DFT results

the reaction IrCp(CO)2* → Ir(CO)2* + (Cp)* on Ir(111) precovered with 3.7 NH per nm² (lateral cell area: 1.61 nm²) was studied in harmonic transition-state theory on optB88-vdW//rev-vdW-DF2 (remark: the same calculation in rev-vdW-DF2 missed its lab check on clean surfaces' barriers; an adsorbate's ring lies on the surface, and has nearly left its metal; the layer has a lower arrangement that the search missed; the search may have missed a lower arrangement of the layer; may be too fast, as any rise to the separated fragments isn't counted), where its log10 of the forward rate constant in s⁻¹ at 200 °C equals 9.3, its log10 of the forward rate constant in s⁻¹ at 300 °C equals 10.1 and its log10 of the forward rate constant in s⁻¹ at 400 °C equals 10.7.

the elementary step CCHCHCHCC* + O* → CCCHCHCC* + OH* on Rh(100) was studied in harmonic transition-state theory on r2SCAN+rVV10//rev-vdW-DF2 (remark: the same calculation in rev-vdW-DF2 missed its lab check on barriers), where its log10 of the site-normalized forward rate constant in s⁻¹ at unit coverages, 200 °C equals -2.9, its log10 of the site-normalized forward rate constant in s⁻¹ at unit coverages, 300 °C equals -0.2, its log10 of the site-normalized forward rate constant in s⁻¹ at unit coverages, 400 °C equals 1.7 and its lg(k_rev/s⁻¹) at 300 °C, site-normalised, unit coverages equals -2.5.

the reaction Ru(C2H5)Cp(CO)2* + O* → Ru(C2H4)Cp(CO)2* + OH* on Ru(0001) precovered with 7.5 O per nm² (1.59 nm² cell) was studied in harmonic transition-state theory on rev-vdW-DF2 (remark: this method missed its lab check on clean surfaces' barriers; an adsorbed state may be short-lived; may be too fast, as any rise to the separated fragments isn't counted), where its log10 of the site-normalized forward rate constant in s⁻¹ at unit coverages, 200 °C equals -5.1, its log10 of the site-normalized forward rate constant in s⁻¹ at unit coverages, 300 °C equals -1.9 and its log10 of the site-normalized forward rate constant in s⁻¹ at unit coverages, 400 °C equals 0.4.